Q: What does r2SCAN+rVV10 give for a surface Si atom (bonded to 4 Ni and Si, and to O of the adsorbate; 0.1 Å above the adsorbate-free surface's top heavy atom) beside intact adsorbed acetone on clean (010)-oriented NiSi surface (Pnma convention, b shorter than a and c) (coverage 0.89 per nm²) (remark: the thin slab distorts; the surface is metastable, as it has a lower form)?
A: The min. Si-Ni bond distance is 2.26 angstrom, the longest Si-Ni bond distance is 2.45 angstrom, the r(Si-Si) is 2.57 angstrom and the bond length between surface Si and adsorbate O is 1.66 angstrom.